Simulation summary

Q: What does harmonic transition-state theory on optB88-vdW//rev-vdW-DF2 give for SiHCl3* → SiCl3* + H* on Ni/Si-terminated NiSi(111) with 8.6 preadsorbed CO per nm² (1.16 nm² cell) (remark: the same calculation in rev-vdW-DF2 missed its lab check on clean surfaces' barriers; the surface itself rearranges; may be too fast, as any rise to the separated fragments isn't counted)?
A: The log10 kf(200 °C) in s⁻¹ is -9.4, the log10 kf(300 °C) in s⁻¹ is -5.7, the log10 kf(400 °C) in s⁻¹ is -3.2 and the log10(sr) at 300 °C, with sr the reactive sticking coefficient without blocking by the layer is -17.5.

Task: estimate the r2SCAN+rVV10 result for ZnO (wurtzite), Mn content 33.3% of cation sites (stress-free, one quasi-random Zn32Mn16O48 cell, uniform polarization reversal through the layered hexagonal structure) (remark: not checked against measurements; an electronic state is unsure; a structure has almost no gap, so the k-mesh may be too coarse).
Answer: energy barrier for polarization reversal 72.3 meV per formula unit and reaction energy of polarization switching, E_final − E_initial, without dopant rearrangement 0.1 meV per formula unit

Q: What does LAK on r2SCAN geometries give for an O atom (bonded to 1 Ga and 2 Zn; 2.75 Å from the defect) at interstitial H (charge -1; as a hydroxyl; nearest metals Zn at 2.4 Å, Ga at 2.4 Å, Zn at 2.5 Å, Zn at 2.7 Å and Zn at 2.7 Å) in amorphous gallium zinc oxide with an atomic Ga:Zn ratio of 1:5 (remark: such values missed their lab check; a learned potential made the glass; metals trap two of the electrons, and in HSE06 such forms are almost never as stable as charge +1; includes a lasting rearrangement of the glass; the sign means little, as η is near 1)?
A: The ¹⁷O NMR quadrupolar coupling parameter C_Q is -4.93 MHz.

Task: estimate the LAK on r2SCAN geometries result for ZnTe:As (F-43m, N_As = 5.6×10²⁰ cm⁻³, 3.12% of Te sites) (periodic array of neutral dopants, at the undoped r2SCAN+rVV10 lattice, no spin-orbit coupling) (remark: not checked against measurements).
Answer: ratio of free-hole concentration to dopant concentration 1

Q: What does r2SCAN ΔSCF on r2SCAN+rVV10 geometries give for a surface O atom (bonded to 3 Hf, and to Hf of the adsorbate; 1.5 Å below the adsorbate-free surface's top heavy atom) beside reacted Hf(NMe2)4 (split into C6H19HfN3 (with H from the slab, on Hf and O) and C2H7N (with H from the slab, with no bond to the surface)) on hydroxylated m-HfO2(-111) termination (per nm²: 2.3 terminal OH, 2.3 μ-OH, 2.3 H2O) (coverage 0.76 per nm²) (remark: its lab check passed, but had no case like this; other products may be lower)?
A: The O 1s binding energy (referenced to the vacuum level of the adsorbate-free surface, calibrated to one measured line) is 534.74 eV, the O 1s CLS relative to the substrate component is 0.01 eV, the ΔBE_initial(O 1s) vs. substrate peak is 0.09 eV and the final-state (screening) contribution to the O 1s binding energy shift from the substrate line is -0.08 eV.

Q: What does rev-vdW-DF2 give for adsorbed O2 on Ir(111) (cyclopentadienyl precoverage 1.2 nm⁻²) (1.61 nm² cell)?
A: The q_Bader(ads) is -0.77 e, the ΔΦ_ads is 0.16 eV and the largest harmonic frequency of the adsorbed species is 692 cm^-1.

Q: What does B2GP-PLYP-D3(BJ)//ωB97X-D3(BJ) give for the gas-phase dissociative ionization e⁻ + PdH(hfac) → PdH⁺ + hfac + 2 e⁻ (hfac: hexafluoroacetylacetonato) (remark: not checked against measurements)?
A: The 0 K thermochemical limit for the reaction is 11.67 eV.

Task: estimate the PBEsol on HSE06 geometries result for a Be–Be defect pair (BeB–BeB) in h-BN (at the measured lattice, charge -1, spin 1/2, about C2 symmetry, nucleus: N with 3 B at 1.43 to 1.47 Å, 2.44 Å from the atom with the most spin, mean of 2 alike) (remark: the sign means little, as η is near 1).
Answer: e²Qq/h (¹⁴N) -0.49 MHz

Task: estimate the r2SCAN+rVV10 result for the band of the O-H stretch of hydrogen-bonded OH bonded to Si (one mode per cell) at the reacting site before the step O-HfCl2(OH)* + H2O → O-HfCl(OH)2* + HCl (earlier: HfCl4 binds at O-H and loses Cl as HCl, then H2O replaces the grafted group's Cl with OH, releasing HCl) on (101) surface of α-cristobalite SiO2 with 4.9 Q³ silanols/nm² (1.6 nm² cell) (remark: such values missed their lab check in r2SCAN+rVV10).
Answer: harmonic normal-mode frequency 3408 cm^-1 and ν̃_harm with H replaced by ²H 2489 cm^-1

Q: What does HSE06 on r2SCAN+rVV10 geometries give for antipolar orthorhombic (Pbca) Hf0.5Zr0.5O2 with La on 6.25% of the cation sites and W on 3.12% of the cation sites (stress-free, one quasi-random Zr15Hf14La2WO64 cell) (remark: not checked against measurements)?
A: The HOMO energy relative to the polar Pca2_1 phase, anion-aligned is -0.04 eV and the E_CBM − E_CBM(polar Pca21 phase), aligned at the anions is -0.09 eV.

Q: What does RPBE//rev-vdW-DF2 give for the reaction CH3CH2I* → CH3CHI* + H* on Mo(110) precovered with 5.3 Br per nm² (1.12 nm² cell) (remark: the layer rearranges into a higher form than its reference, and a lower one may exist; the path may rise further; any barrier to entering the layer is left out; only an estimate, as no saddle converged; further bonds break past the saddle; the top lies below the separated reactants or products)?
A: The transition-state energy referenced to the vapour-phase reactant is 0.55 eV.

Task: estimate the optB86b-vdW on r2SCAN geometries result for vacancy-assisted Fe migration in IrSi [Pnma, #62] (on Ir's site, paired with a vacancy of Ir, axes b < a < c, rich limits set by the pure elements or spontaneous vacancies, ignoring other compounds) (remark: the same calculation in r2SCAN missed its lab check; an upper bound; diffusion in real samples may be far faster).
Answer: Q with thermal equilibrium vacancies (Ir-rich limit) 4.17 eV and Q with thermal equilibrium vacancies (Si-rich limit) 2.88 eV

Task: estimate the r2SCAN+rVV10 result for the reaction Sn* + 4 F* + 2 SiBr4(g) → Sn vacancy + SnF2Br2(g) + 2 SiFBr3(g) at a top Sn atom (originally bonded to 6 F) on SnF4(001) (1.65 nm² cell) (remark: this method missed its lab check on which materials etch).
Answer: energy change of the overall reaction per etched atom 2.30 eV

Task: estimate the r²SCAN result for a Ga atom (bonded to 4 O; 3.34 Å from the defect) at interstitial H (charge -1; as H on metal; nearest metals Ga at 1.7 Å, Zn at 1.9 Å, Zn at 2.6 Å, Ga at 3.1 Å and Ga at 3.3 Å) in In-Ga-Zn oxide (amorphous, 1:4:1 metal atomic ratio) (remark: such values missed their lab check; a learned potential made the glass; usually not the lowest form at this charge).
Answer: C_Q(⁷¹Ga) 10.5 MHz and ηQ 0.47

Q: What does optB88-vdW//rev-vdW-DF2 give for Al(CH3)3* → Al(CH3)2* + CH3* over IrAl(110) terminated by Al and Ir, F precoverage 9.8 nm⁻² (1.02 nm² cell) (remark: the same calculation in rev-vdW-DF2 missed its lab check on clean surfaces' barriers; the surface itself rearranges; an adsorbed state may be short-lived; the layer rearranges into a higher form than its reference, and a lower one may exist; the layer has a lower arrangement that the search missed; the search may have missed a lower arrangement of the layer; may include a further rebuilding of the surface; an earlier saddle may be higher)?
A: The reverse activation barrier from the separately adsorbed products is 0.99 eV.

Q: What does rev-vdW-DF2 give for an ordered monolayer of the alkene C9H10 (Si-H* + R-CH=CH2 → Si-CH2CH2R*, R = benzyl) on (2×1) phase of H on Si(100) with all dimers doubly occupied (one H per dimer atom) (3.38 molecules per nm², 2 per cell) (remark: this kind of calculation missed its lab check; such changes were mostly too negative)?
A: The work function shift relative to the uncoated surface, from the vacuum potential step in the absence of band bending is -0.55 eV.

Task: estimate the r2SCAN-D4/SMD//B3LYP-D4 with no outer waters result for the complexation reaction [MoO2(C2O4)(H2O)2] + C2H2O4 ⇌ [MoO2(C2HO4)2(H2O)] + H2O in aqueous medium (ligand, in any protonation state: oxalate) (remark: not checked against measurements, and ωB97M-V/SMD's mean absolute error on binding constants is 9.3 log units).
Answer: logarithm of the equilibrium constant (log_10 K) at 25 °C -1.5

Q: What does harmonic transition-state theory on r2SCAN+rVV10//rev-vdW-DF2 give for the elementary step Si2Cl6* → SiCl2SiCl3* + Cl* on the Co/Si-terminated CoSi(100) surface precovered by 2.6 acac nm⁻² (1.56 nm² cell, acac: acetylacetonate) (remark: the same calculation in rev-vdW-DF2 missed its lab check on clean surfaces' barriers; getting through the layer probably has a higher barrier; the slab's lower magnetic state isn't used; may be too fast, as any rise to the separated fragments isn't counted)?
A: The log10 kf(200 °C) in s⁻¹ is 2.6, the log10 kf(300 °C) in s⁻¹ is 4.1, the log10 kf(400 °C) in s⁻¹ is 5.2 and the log10(sr) at 300 °C, with sr the reactive sticking coefficient without blocking by the layer is -8.4.

Q: What does harmonic transition-state theory on optB88-vdW//rev-vdW-DF2 give for the reaction AlI3* → AlI2* + I* on Al-terminated θ-CuAl2(001) precovered with 2.2 dmap per nm² (1.83 nm² cell, dmap: 1-dimethylamino-2-propoxide) (remark: the same calculation in rev-vdW-DF2 missed its lab check on clean surfaces' barriers; the surface itself rearranges; may be too fast, as any rise to the separated fragments isn't counted)?
A: The log10 kf(200 °C) in s⁻¹ is 11.1, the log10 kf(300 °C) in s⁻¹ is 11.4 and the log10 kf(400 °C) in s⁻¹ is 11.6.

Q: What does PBEsol on r2SCAN geometries give for Ca on Nb's site in Nb2N [P-31m] (rich limits set by the pure elements or spontaneous vacancies, ignoring other compounds) (remark: not checked against measurements)?
A: The defect formation energy of dissolved Ca, Nb-rich chemical potentials, bulk Ca reference is 1.60 eV and the defect formation energy of dissolved Ca, N-rich chemical potentials, bulk Ca reference is -0.01 eV.

Task: estimate the RPBE ΔSCF on r2SCAN+rVV10 geometries result for an O atom (in Cl2OW; bonded to W, and to Si and Co of the surface) of reacted WOCl4 (split into Cl2OW (on Co and Si), Cl (on Si) and Cl (on Co and Si)) on clean CoSi2(111) surface with Si–Co–Si trilayer termination (coverage 0.91 per nm²) (remark: its lab check passed, but had no case like this; other products may be lower).
Answer: O 1s BE (vs. EF, one-point calibration to experiment) 530.80 eV

Q: What does HSE06 on r2SCAN geometries give for the recoil ejection of AlCl2 from the surface of α-Al2O3 (0001) surface after substituting 2 Cl for O at 5.1 per square nanometre, starting from the bare surface (kick along the outward normal to the group AlCl2 as a whole, which has 2 Al-Cl bonds to the surface and whose Al lies 1.59 Å below the highest atom, 1.37 nm² cell at 0 K) (remark: not checked against measurements)?
A: The ΔE for removal of neutral AlCl2 to infinity (all atoms frozen) is 5.39 eV.

Task: estimate the r²SCAN result for an O atom (bonded to 2 In and 2 Ga; to 2 In and 1 Ga without the defect; 3.20 Å from the defect) at two interstitial H from a split H2 (charge 0; as one H on metal and a hydroxyl; the metals nearest to either H are In at 1.7 Å, Zn at 2.4 Å, Zn at 2.4 Å, In at 2.8 Å and Zn at 3.4 Å) in low-density a-InGaZnO4 (ρ = 4.75 g/cm³) (remark: such values missed their lab check; a learned potential made the glass; the structure isn't a minimum in HSE06).
Answer: ¹⁷O NMR quadrupolar coupling parameter C_Q 2.93 MHz and ηQ 0.88

Task: estimate the LAK on r2SCAN geometries result for an O atom (bonded to 2 In and 2 Zn; 3.62 Å from the defect) at interstitial H (charge +1; as a hydroxyl; nearest metals Zn at 2.5 Å, Zn at 2.5 Å, Zn at 2.5 Å, Zn at 2.6 Å and Zn at 2.8 Å) in amorphous In-Ga-Zn oxide (In:Ga:Zn = 5:1:6) (remark: such values missed their lab check; a learned potential made the glass; includes a lasting rearrangement of the glass).
Answer: ¹⁷O NMR quadrupolar coupling parameter C_Q 4.14 MHz

Task: estimate the HSE06 on r2SCAN+rVV10 geometries result for antipolar o-HfO2 (Pbca) with 6.25% Sc cation substitution compensated by 1.56% vacancies on the O sublattice (clamped to the polar phase's (001) plane at +3% biaxial strain, in its own lowest orientation, one quasi-random Hf30Sc2O63 cell) (remark: not checked against measurements).
Answer: highest occupied level relative to that of the polar Pca2_1 film, aligned at the anions -0.01 eV and conduction band minimum relative to that of the polar Pca21 film (aligned at the anions) 0.07 eV

Q: What does rev-vdW-DF2 on r2SCAN+rVV10 geometries give for the reaction La-O + H2 → La-H + H-O of one molecule with one La-O bond in amorphous La2O3 network (at one 2.44 Å bond picked for a low transition state, with the attacked La bonded to 6 O, and the leaving O to 4 La at angles of 90°, 119° and 137° to the bond) (remark: the same calculation in r2SCAN+rVV10 missed its lab check on reaction energies; a learned potential made the glass; other bonds change too; the search is unsure in glasses with a metal; the attacked bond doesn't fully break)?
A: The ΔE_rxn (vs. free molecule + empty glass, negative = favourable) is -0.07 eV.

Q: What does HSE give for substitutional Ir on the Nb site (IrNb) in ζ-Nb2O5?
A: The most positive thermodynamically stable charge state is 4 e and the lowest stable defect charge state is -2 e.

Task: estimate the optB86b-vdW on r2SCAN geometries result for Pd on C's site in TiC [Fm-3m] (remark: not checked against measurements).
Answer: solution energy of Pd relative to bulk Pd and diamond 4.45 eV

Task: estimate the r²SCAN result for an O atom (bonded to 1 Ga and 2 Zn; 3.43 Å from the defect) at interstitial H (charge +1; as a hydroxyl; nearest metals Zn at 2.3 Å, Ga at 2.6 Å, Ga at 2.6 Å, Zn at 2.6 Å and Zn at 2.7 Å) in amorphous gallium zinc oxide with an atomic Ga:Zn ratio of 1:1 (remark: not checked against measurements; a learned potential made the glass; without the cell's charged background, about 0.2 eV higher per unit of positive charge; with the core hole its sign may differ).
Answer: O 1s XPS binding energy shift (initial-state approximation) referenced to the mean of all O sites in the defect-free film -0.07 eV and O 1s binding energy shift without final-state effects, relative to the same atom in the absence of the defect 0.03 eV

Task: estimate the HSE06 ΔSCF on r2SCAN+rVV10 geometries result for an Al atom (bonded to 3 Cl, and to 2 O of the surface) of intact adsorbed AlCl3 on monoclinic ZrO2(-111) hydroxylated to 4.5 bridged OH groups/nm² (coverage 0.75 per nm²) (remark: its lab check passed, but had no case like this; its calibration, in a metal, may not carry over; a bond of the surface opens).
Answer: Al 2p3/2 binding energy (referenced to the vacuum level of the adsorbate-free surface, calibrated to one measured line) 79.27 eV

Q: What does ωB97M-V/C-PCM//B3LYP-D4 give for the aqueous cleavage of the Si-Si bond of Si(OH)-Si at a corner of a ten-atom cage cut from silicon and capped with H, as on a (111) face (a cluster model of silicon) by water (helped by H3PO4) (3 further explicit waters, etchant at 1 mol/L, associative path) (remark: this method missed its lab check; the change with temperature is unreliable)?
A: The log10 of the per-bond transition state theory rate in s⁻¹ at 80 °C in 1 M etchant is -4.0 and the log10 of the per-bond transition state theory rate in s⁻¹ at 160 °C in 1 M etchant is -2.9.

Task: estimate the r2SCAN with half a core hole result for an O atom (neighbours Ga at 1.83 Å (which has 4 O), In at 2.07 Å (5 O), In at 2.18 Å (6 O)) in In-Ga-Zn oxide (amorphous, 5:1:3 metal atomic ratio) (defect-free, quenched sample 5, 1 eV broadening, energy scale calibrated to ZnO's measured peak) (remark: not checked against measurements; a learned potential made the glass).
Answer: O K-edge XAS peak cross-section (1st of 2 peaks) 1.06 Mb and oxygen K-edge photoabsorption cross section at peak 2 of 2 1.26 Mb